First-principles data

| crystal | functional | remark | 0 K thermochemical threshold energy [eV] |
|---|---|---|---|
| the gas-phase dissociative electron attachment e⁻ + SiHFBr → SiHF⁻ + Br | r²SCAN-D4//ωB97X-D3(BJ) | not checked against measurements | 2.10 |